First-principles data

OH adsorbed on α-cristobalite SiO2(101) with 4.9 F per nm², coverage 0.61 per nm², intact; r²SCAN+rVV10; shortest nonbonded distance from adsorbate O to surface O 2.50 Å; largest change in O-H bond length on adsorption 0.000 Å